Crystal, Space group, Case, Method, Remark, Result
RbPt2Se3, R-3m, "Br dopant on a Se site (Br_Se), 1 in 12", vdW-DF-C09, doubtful: it includes the strain energy of another functional's geometry, substitutional energy 0.31 eV
VCu4Ru4, I4/mmm, -, r²SCAN, -, D_calc 10.41 g/cc; nearest-neighbor distance averaged over all atoms 2.516 Å; unit-cell edge length a 7.665 Å; c-axis length 3.853 Å; average bond length from Ru to its 12 closest atoms 2.626 Å; average bond length from Cu to its 12 closest atoms 2.606 Å
Zr2Pt3Se10, C2/m, -, rVV10, -, formation energy from the elements -0.71 eV atom⁻¹
Sc5AgSe4S4, Imm2, -, N12, -, hole eff. mass (directional harmonic avg.) 1.093 m_e; mixing energy relative to Sc5AgS8 and Sc5AgSe8 in the F-43m structure 4.290 meV atom⁻¹
PdAgZn2, P4/mmm, -, r²SCAN, -, density of electronic states g(E) within roughly 0.2 eV on either side of the Fermi level 0.326 states/eV per atom; average vF 9.370 10⁵ m/s
YSi3, I4/mmm, "Gd dopant on an Y site (Gd_Y) (site 1 of 2), 1 in 8", PBEsol+U+SOC, -, density of electronic states g(E) within roughly 0.4 eV on either side of the Fermi level 0.369 states/eV per atom; net spin magnetization integrated over the cell 6.973 Bohr magnetons; largest atomic spin magnetic moment 6.863 Bohr magnetons; magnitude of the largest atomic orbital magnetic moment 0.002 Bohr magnetons
AgSi2Bi3, Cc, -, r²SCAN, -, cell volume per atom 31.8 Å^3/atom
Ni2AuGa, Pmma, -, r²SCAN, -, density of electronic states g(E) within roughly 0.2 eV on either side of the Fermi level 0.509 states/eV per atom